rhombohedral Y2GeI2 [R-3m]
functional: HSE06+D3
calculated band gap: 0.47 eV

orthorhombic Cs2ZrO3 [Cmcm]
functional: hybrid DFT (HSE06)
calculated band gap: 5.40 eV

tetragonal AgCuAl2Te4 [I-4]
functional: DFT (r2SCAN)
calculated band gap: 1.56 eV

orthorhombic MgBe2Se3 [Cmc2_1]
functional: hybrid DFT (HSE06)
calculated band gap: 4.38 eV

cubic BaSnO3
functional: DD-RSH-CAM with spin-orbit coupling
calculated band gap: 3.84 eV
experiment: band gap = 3.1 eV (perovskite)

wurtzite-stannite Cu2CdGeS4
functional: DD-RSH-CAM with spin-orbit coupling
calculated band gap: 2.23 eV
experiment: band gap = 2.0 eV (wurtz-stannite, 300 K, average or recommended value)

Th3CoPd2 [Cmcm], no spin
functional: DFT (r2SCAN)
calculated band gap: 0.00 eV

cubic Mo3Si4 [I-43d]
functional: DFT (r2SCAN)
calculated band gap: 0.00 eV

orthorhombic Bi2GeO5 [Cmc2_1]
functional: DD-r2SCANH with spin-orbit coupling
calculated band gap: 4.19 eV
experiment: Bi2GeO5 (orthorhombic, Cmc21): optical gap = 3.35 eV (powder, nanostructure, from absorption edge near 370 nm, nanosheet microflowers, UV-vis diffuse reflectance)

trigonal Mg2CdO3 [P-3m1]
functional: DFT (r2SCAN)
calculated band gap: 2.73 eV

monoclinic CaFeF5 [P2_1/c]
functional: hybrid DFT (HSE06)
calculated band gap: 5.10 eV

AuSCl [P21/c]
functional: HSE06+D3
calculated band gap: 2.23 eV

TlTaSe3 [Pnma]
functional: HSE06+D3
calculated band gap: 0.39 eV

tetragonal AgCd2InSe4 [I-42m]
functional: hybrid DFT (HSE06)
calculated band gap: 1.19 eV

monoclinic Ga2S3 [Cc]
functional: hybrid DFT (HSE06)
calculated band gap: 2.92 eV
experiment: band gap = 3.2 eV

orthorhombic YInN2 [Pmma]
functional: hybrid DFT (HSE06)
calculated band gap: 1.35 eV

triclinic Al2Ge4O10(O2) [P-1]
functional: DD-RSH-CAM with spin-orbit coupling
calculated band gap: 7.45 eV

hexagonal AlTe [P6_3/mmc]
functional: hybrid DFT (HSE06)
calculated band gap: 1.47 eV

CdInPSe [R3m]
functional: hybrid DFT (HSE06)
calculated band gap: 1.30 eV

LuWO4 [P-1]
functional: r2SCAN+U+rVV10
calculated band gap: 1.55 eV

monoclinic Ba2(O2)F2 [C2/m]
functional: hybrid DFT (HSE06)
calculated band gap: 5.03 eV

lead-tin yellow type I (Pb2SnO4) [P4_2/mbc]
functional: hybrid DFT (HSE06)
calculated band gap: 3.23 eV

tetragonal LiTb2Bi4 [P-4m2]
functional: r2SCAN+rVV10
remark: 4f levels left out
calculated band gap: 0.00 eV

trigonal BaCa2MgSi2O8 [P-3]
functional: DFT (r2SCAN)
calculated band gap: 6.02 eV